| Crystal | System | Functional | Remark | Piezoelectric constant d33,f of a clamped film (along its normal) [pm/V] |
|---|---|---|---|---|
| polar orthorhombic (Pca21) Hf0.5Zr0.5O2 with Ti on 6.25% of the cation sites | (001) film at -2% biaxial strain, one quasi-random Hf15Zr15Ti2O64 cell, single domain, axis 1 the long one and 3 along the polarization as counted from fluorite | r2SCAN+rVV10 | not checked against measurements | -2.08 |